Computed values

Task: estimate the r²SCAN+rVV10 result for a freestanding (111)-oriented cubic Fm-3m HfO$_{2}$ thin film with a thickness of 5 cation layers (with 4 H2O taken up on each face per 44 Å² cell) (remark: not checked against measurements; the film left that phase as it relaxed, and what it became depends on the search; some molecules are loosely bound and turn easily; sensitive to the arrangement of H).
Answer: mean bond length of O bound to 3 cations (at the face with the lower vacuum level) 2.11 Å, mean Bader charge of O bound to 3 cations (at the face with the lower vacuum level) -1.32 e, mean bond length of O bound to 4 cations (at the face with the lower vacuum level) 2.18 Å, mean Bader charge of O bound to 4 cations (at the face with the lower vacuum level) -1.34 e, mean bond length of OH bound to 1 cation (at the face with the lower vacuum level) 2.14 Å and mean Bader charge of OH bound to 1 cation (at the face with the lower vacuum level) -0.69 e

Task: estimate the r²SCAN+rVV10 result for a free-standing (101) slab of tetragonal (P42/nmc) Hf$_{0.5}$Zr$_{0.5}$O$_{2}$ with 5 cation layers (indexed on a 3.6 × 3.6 × 5.2 Å cell, Hf and Zr in alternate planes, with 4 H2O taken up on each face per 45 Å² cell) (remark: not checked against measurements; it may have no barrier to the lower form; sensitive to the arrangement of H; only metastable).
Answer: mean bond length of O bound to 3 cations (at the face with the lower vacuum level) 2.08 Å, mean Bader charge of O bound to 3 cations (at the face with the lower vacuum level) -1.29 e, mean bond length of O bound to 4 cations (at the face with the lower vacuum level) 2.24 Å, mean Bader charge of O bound to 4 cations (at the face with the lower vacuum level) -1.33 e, mean bond length of OH bound to 1 cation (at the face with the lower vacuum level) 2.11 Å and mean Bader charge of OH bound to 1 cation (at the face with the lower vacuum level) -0.70 e

Q: What does r²SCAN+rVV10 give for a Pbcn ZrO$_{2}$ (101) slab in vacuum (12 cation layers) (indexed on a 5.0 × 5.6 × 5.2 Å cell, bare) (remark: not checked against measurements; the Pbcn crystal isn't quite a minimum; the film left that phase as it relaxed, and what it became depends on the search)?
A: The mean bond length of O bound to 3 cations (at the surface) is 2.19 Å and the mean Bader charge of O bound to 3 cations (at the surface) is -1.32 e.